Computed values

1. Ti-Mo-Ru-Co compound TiMoRu<sub>3</sub>Co<sub>3</sub> (P4mm, No. 99): DFT-PBEsol lowest optical phonon at the zone centre (negative if imaginary) 128.0 cm⁻¹, resistivity from phonons at 300 K (in the basal plane) 27.19 μΩ cm, resistivity from phonons at 300 K (along c) 40.03 μΩ cm, electron-phonon coupling constant λ 0.670, electrons' mean free path at 300 K 3.286 nm
2. BaZnSbH (P3m1, No. 156): TASK electron effective mass 0.17 m_e
3. Ca-Au-Zn compound Ca<sub>2</sub>AuZn<sub>3</sub> (R-3m, No. 166): DFT-PBEsol resistivity times mean free path, ρλ (in the basal plane) 10.23 10⁻¹⁶ Ω m², resistivity times mean free path, ρλ (along c) 11.91 10⁻¹⁶ Ω m², Poisson's ratio (Hill average) 0.292, longitudinal speed of sound in a polycrystal 3.982 km/s, transverse speed of sound in a polycrystal 2.158 km/s, elastic Debye temperature 267.5 K
4. lithium thallium carbide LiTlC (F-43m, No. 216): DFT-PBEsol (remark: without LO-TO splitting) highest zone-center phonon 328 cm-1
5. InB<sub>5</sub>P<sub>6</sub> (R3, No. 146): SCAN electron effective mass 0.33 m_e
6. C<sub>4</sub>F<sub>12</sub>P<sub>2</sub> (P-1, No. 2): r2SCAN+D3(BJ) lowest optical phonon at the zone centre (negative if imaginary) 17.11 cm⁻¹
7. lead chromium iodide PbCr<sub>2</sub>I<sub>6</sub> (C2/m, No. 12): hybrid DFT (HSE06) largest spin moment on one atom 3.825 μB
8. rubidium gold silicide RbAu<sub>3</sub>Si (R3m, No. 160): DFT (r2SCAN) volume 23.4 Å³/atom
9. ErInCu4 (F-43m): DFT-PBEsol density 9.885 g/cm³, mean distance to the nearest neighbour 2.656 Å, lattice constant a 7.116 Å, mean distance from the In site to its 16 nearest neighbours 2.982 Å
10. Ba2Mg2Te3Se (Pm): PBEsol+D3(BJ) formation energy -1.33 eV/atom
11. Mn-Ga compound MnGa (P2<sub>1</sub>3, No. 198), under 10 GPa: DFT-PBEsol theoretical band gap 0.00 eV
12. CdPbSn<sub>2</sub>S<sub>3</sub>Se (Pm, No. 6): DFT-PBEsol formation energy -0.47 eV/atom
13. scandium molybdenum nitride ScMoN<sub>3</sub> (Pmc2<sub>1</sub>, No. 26): r2SCANh volume 11.8 Å³/atom
14. strontium scandium indium oxide SrScInO<sub>4</sub> (Cmc2<sub>1</sub>, No. 36): hybrid DFT (HSE06) (remark: doubtful: it includes the strain energy of another functional's geometry) energy of mixing from SrSc2O4 and SrIn2O4 in the Cmcm structure 13.68 meV/atom
15. TiNi5 (Cmmm), -3% uniaxial strain along [001]: BLYP density of states within about 0.2 eV of the Fermi level 1.094 states/eV per atom, energy relative to the unstrained cell 4.049 meV/atom, uniaxial stress, positive in tension -3.559 GPa
16. Zr4CN (Cmmm): DFT (r2SCAN) lowest optical phonon at the zone centre (negative if imaginary) 70.12 cm⁻¹
17. strontium copper oxide SrCu<sub>2</sub>O<sub>3</sub> (Cmmm, No. 65): DFT (LDA) density of states within about 0.4 eV of the Fermi level 0.299 states/eV per atom
18. PbCd3TeSSe2 (Cm, No. 8): DFT-PBEsol static dielectric constant 14.0
19. magnesium mercury zinc sulfide MgHgZn<sub>3</sub>S<sub>5</sub> (R3m, No. 160): PET-MAD-S 1.6 (machine-learned potential) elastic constant C44 21.45 GPa, Poisson's ratio (Hill average) 0.332, longitudinal speed of sound in a polycrystal 4.698 km/s, transverse speed of sound in a polycrystal 2.356 km/s, elastic Debye temperature 283.4 K
20. francium calcium hydride Fr<sub>2</sub>CaH<sub>4</sub> (I4/mmm, No. 139): DFT-PBEsol formation energy -0.33 eV/atom
21. Sn3SSeTe (P3m1): PET-OMat-S (machine-learned potential) shear modulus (Hill average) 17.37 GPa, Young's modulus (Hill average) 44.21 GPa, Poisson's ratio (Hill average) 0.273, longitudinal speed of sound in a polycrystal 3.117 km/s, transverse speed of sound in a polycrystal 1.742 km/s, elastic Debye temperature 188.4 K
22. CdSiGeO<sub>5</sub> (C2/c, No. 15): HISS theoretical band gap 5.09 eV
23. InAlNSb (P3m1, No. 156): PET-OMat-S (machine-learned potential) volume 22.2 Å³/atom
24. BAl<sub>6</sub>N<sub>6</sub>As (R3m, No. 160): DFT-PBEsol density of states within about 0.4 eV of the Fermi level 0.063 states/eV per atom
25. Ba-Zn-Ga-Sn compound BaZnGaSn<sub>2</sub> (I-4m2, No. 119): DFT-PBEsol resistivity at 300 K 32.4 μΩ cm
26. Zn<sub>2</sub>SbTe (P-6m2, No. 187): hybrid DFT (HSE06) volume 23.3 Å³/atom
27. Nb-Al compound NbAl (P-6m2, No. 187): DFT-PBEsol volume 16.9 Å³/atom
28. lithium niobium selenide LiNbSe<sub>3</sub> (R3c, No. 161): HISS+SOC highest zone-centre vibration of the computed cell 323.1 cm⁻¹
29. Cd<sub>7</sub>S<sub>4</sub>TeSe<sub>2</sub> (Cm, No. 8): SOGGA electron effective mass 0.08 m_e
30. InGa<sub>3</sub>PSb<sub>2</sub>As (Pmm2, No. 25), -3% axial strain in the [001] direction: SevenNet-l3i5 (machine-learned potential) lowest optical phonon at the zone centre (negative if imaginary) 56.31 cm⁻¹
31. Ga<sub>3</sub>BAs<sub>2</sub>Sb<sub>2</sub> (Pmm2, No. 25): DFT-PBEsol volume 22.9 Å³/atom
32. Ba-Mn-Bi compound BaMn<sub>2</sub>Bi<sub>2</sub> (P-3m1, No. 164): SevenNet-0 (machine-learned potential) (remark: not the ground state) formation energy -0.11 eV/atom